Calculated properties

antiparallel bilayer SnS2 with AbC AcB stacking, site order bottom to top, uppercase = anion, symmetric double-gate doping, Tel = 300 K, fixed ions, ΔV = V_vac(top) − V_vac(bottom), each extrapolated to the midplane of the outermost atoms by r²SCAN+rVV10 (remark: this method missed its lab check) -> potential step at an electron density of 3×10¹³ cm⁻² -21.9 mV
4-layer stack of H-MoTe2 in AbA BcB AbA BcB stacking, site order bottom to top, uppercase = anion, symmetric double-gate doping, Tel = 300 K, fixed ions, ΔV = V_vac(top) − V_vac(bottom), each extrapolated to the midplane of the outermost atoms by rev-vdW-DF2 with spin-orbit coupling (remark: the same calculation in r2SCAN+rVV10 missed its lab check) -> potential step at an electron density of 3×10¹³ cm⁻² -38.9 mV
antiparallel bilayer PtS2 with AbC AcB stacking, site order bottom to top, uppercase = anion, symmetric double-gate doping, Tel = 300 K, fixed ions, ΔV = V_vac(top) − V_vac(bottom), each extrapolated to the midplane of the outermost atoms by r²SCAN+rVV10 (remark: this method missed its lab check) -> potential step at an electron density of 3×10¹³ cm⁻² 59.6 mV
WSi2N4/WSi2N4 bilayer at 0° twist in AbBcBbA BcCaCcB registry, site order bottom to top, uppercase = anion, symmetric double-gate doping, Tel = 300 K, fixed ions, ΔV = V_vac(top) − V_vac(bottom), each extrapolated to the midplane of the outermost atoms by rev-vdW-DF2 with spin-orbit coupling (remark: the same calculation in r2SCAN+rVV10 missed its lab check) -> potential step at an electron density of 3×10¹³ cm⁻² 18.2 mV
bilayer InSe (parallel, AbbA BccB stacking), site order bottom to top, uppercase = anion, symmetric double-gate doping, Tel = 300 K, fixed ions, ΔV = V_vac(top) − V_vac(bottom), each extrapolated to the midplane of the outermost atoms by DFT-LDA (remark: the same calculation in r2SCAN+rVV10 missed its lab check) -> potential step at an electron density of 3×10¹³ cm⁻² -23.1 mV
H-type MoS2/WS2 heterobilayer with AbA/BaB stacking (bottom/top), sites lettered from the bottom, anions in capitals, strained to a common lattice, doped by two symmetric gates, carriers at 300 K, atoms held fixed, steps are vacuum above minus below, each extrapolated to the plane midway between the outermost atoms by rev-vdW-DF2 with spin-orbit coupling (remark: the same calculation in r2SCAN+rVV10 missed its lab check) -> potential step at an electron density of 3×10¹³ cm⁻² 119.0 mV